DFT (r2SCAN) predicts that RuFe4Hf5 (space group #123) has a magnon energy bandwidth of 351 meV and a spin-wave velocity v_sw (maximum) of 66 km s⁻¹.
DFT (r2SCAN) gives ScHfFeCu (space group P4mm) a magnon energy bandwidth of 357 meV.
DFT (r2SCAN) gives ZnFe5Ti4 (space group #123) a magnon energy bandwidth of 802 meV, a spin-wave stiffness coefficient of 1740 meV Å² and an A_ex of 27 pJ/m.
DFT (r2SCAN) predicts that SnMnSr2Se5 (space group #36) has a magnon energy bandwidth of 15 meV and a spin-wave velocity v_sw (maximum) of 9.2 km s⁻¹.
DFT (r2SCAN) gives RuNiSbO6 (space group #163) a magnon energy bandwidth of 42 meV and a spin-wave velocity v_sw (maximum) of 7.1 km s⁻¹.
DFT (r2SCAN) predicts that Sn3Co2 (space group #167) has a magnon energy bandwidth of 299 meV, a spin-wave stiffness coefficient of 552 meV Å² and an A_ex of 4.0 pJ/m.
DFT (r2SCAN) predicts that Ti5Fe4Ga (space group P4/mmm) has a magnon energy bandwidth of 638 meV.
DFT (r2SCAN) gives AlCo6Y12 (space group #204) a magnon energy bandwidth of 374 meV.